Mg2CuAgAs2 (Pm) by r2SCAN → Cu 3d contribution to N(E_F) in states per eV per Cu atom 0.015, Ag 4d contribution to N(E_F) in states per eV per Ag atom 0.010, As 4s contribution to N(E_F) in states per eV per As atom 0.004, As 4p contribution to N(E_F) in states per eV per As atom 0.038
Pu2OBr3 (C2/m) by r2SCAN+rVV10 → energy above the ground-state hull 11 meV/atom, cohesive energy 4.81 eV atom⁻¹, density 7.90 g cm⁻³, DFT+SOC formation energy -2.307 eV atom⁻¹
KU(BO3)2 (R-3) by r2SCAN+U → saturation magnetization 0.083 T
Ba2Pt5Au12 (R-3m) by r2SCAN → reflectance at a wavelength of 450 nm 51 %, reflectance at a wavelength of 550 nm 50 %, reflectance at a wavelength of 633 nm 55 %, reflectance at a wavelength of 650 nm 55 %
BaCdCl4 (P4/nbm) by r2SCAN+rVV10 → ΔE_f -2.20 eV atom⁻¹
ScPTe (Pmm2) by r2SCAN+rVV10 → electron occupation of the 5p subshell per tellurium atom 4.5, centroid of the occupied Te 5p PDOS (E_F = 0) -2.11 eV
BaPt3AuGa (P-6m2) by r2SCAN → Ba 5d contribution to N(E_F) in states per eV per Ba atom 0.23, Pt 5d contribution to N(E_F) in states per eV per Pt atom 0.24, Au 5d contribution to N(E_F) in states per eV per Au atom 0.076, Ga 4s contribution to N(E_F) in states per eV per Ga atom 0.044, Ga 4p contribution to N(E_F) in states per eV per Ga atom 0.35
MnCo2AuN (P4/mmm) by r2SCAN → atomic volume 11.7 A^3/atom